Compound & Symmetry & Case & Theory & Remark & Result \\
\hline
Ca3Al2As4 & No. 15 & Al_Ca center, site 4e at 0 0.1 0.25 & r2SCAN with HSE06 band edges & - & number of unpaired electrons per defect of charge +1 0.00; number of unpaired electrons per defect of charge 0 1; number of unpaired electrons per defect of charge -1 0.00 \\
HZO & No. 65 & La_Zr center & r2SCAN with HSE06 band edges & further charges may be stable & number of unpaired electrons per defect of charge 0 1; number of unpaired electrons per defect of charge -1 0.00 \\